{"formula": "MgO", "sg": "Fm-3m", "case": "Ti on Mg's site next to a vacancy of O, charge +1, spin 1/2, about C2v symmetry, nucleus: Mg with 5 O at 2.06 to 2.10 Å, 4.23 Å from the atom with the most spin", "xc": "HSE", "remark": "the isotropic part lacks core polarization", "principal value of A(²⁵Mg) with the lowest magnitude [MHz]": 2.95, "²⁵Mg HFC principal component Aii (middle in magnitude) [MHz]": 2.96, "largest-magnitude ²⁵Mg A-tensor eigenvalue [MHz]": 3.45}